| compound | space group | case | experimental value | method | result |
|---|---|---|---|---|---|
| ordered PbS₀.₈Te₀.₂ | No. 12 | - | - | optB88-vdW | calculated direct gap Eg,dir 0.575 eV |
| Heusler ZrPd₂Al | - | - | - | EAM (force field) | lowest zone-center optical phonon frequency (negative if imaginary) 122.6 cm^-1 |
| NbTe | P63/mmc | - | - | DFT (LDA) | lowest zone-center optical phonon frequency (negative if imaginary) 132.3 cm^-1 |
| La2Rh3Au | R-3m | - | - | optB86b-vdW | mean density of states in a window of roughly ±0.2 eV centred on EF 0.664 states/eV per atom |
| Zr4S7Te | R3m | on the lattice of Sn4S7Te | - | hybrid DFT (HSE06) | calculated band gap 0.76 eV |
| CoNi2Al3 | P4/mmm | - | - | hybrid DFT (HSE06) | calculated band gap 0.00 eV |
| Ti₃C₂Ge | No. 194 | biaxially strained by +1.6% in the (0001) plane, cell otherwise fixed | - | DFT (PBEsol) | mean density of states in a window of roughly ±0.4 eV centred on EF 0.324 states/eV per atom; strain energy per atom 8.741 meV atom⁻¹; average in-plane normal stress (+ tensile, − compressive) 7.112 GPa |
| NbW | No. 25 | - | - | DFT (r2SCAN) | intrinsic resistivity at 300 K 66.6 μΩ-cm |
| MnCoNi₃ | No. 8 | - | - | PBEsol+DMFT | max. long-lived d moment (PM state) 3.072 μB; largest instantaneous d-electron local moment 3.354 μB |
| CsMgAuSe₂ | No. 13 | - | - | SevenNet-l3i5 (machine-learned potential) | atomic volume 31.5 Å3/atom |
| Y2In3Ga3N8 | P3m1 | - | - | DFT (PBEsol) | C13 96.20 GPa; C33 251.4 GPa; C44 22.11 GPa; Poisson's ratio (Voigt–Reuss–Hill average) 0.365; polycrystalline longitudinal elastic wave velocity vl 5.669 km s⁻¹; speed of sound (shear waves, polycrystal) 2.617 km s⁻¹ |
| 3R-tungsten disulfide | No. 160 | (0001) biaxial strain, ε = +2.4% | unstrained WS2 (3R, R3m): smallest direct gap = 2.06 eV (77 K, A exciton transition energy, exciton binding not added) | r2SCAN+D3(BJ) | calculated direct gap Eg,dir 1.651 eV |